First-principles data

crystal	system	functional	remark	core-level Al 2p3/2 binding-energy shift (relative to Al bonded to 3 Br in gaseous AlBr3) [eV]	initial-state part of the Al 2p3/2 shift (relative to Al bonded to 3 Br in gaseous AlBr3) [eV]	final-state (screening) part of the Al 2p3/2 shift (relative to Al bonded to 3 Br in gaseous AlBr3) [eV]
hydroxylated α-Al2O3(0001) (15.3 bridging OH/nm²)	Al atom (bonded to 3 Br, and to 3 O of the surface) of intact adsorbed AlBr3, surface coverage 0.73 nm⁻²	r2SCAN ΔSCF on r2SCAN+rVV10 geometries	not checked against measurements	-3.49	-2.57	-0.92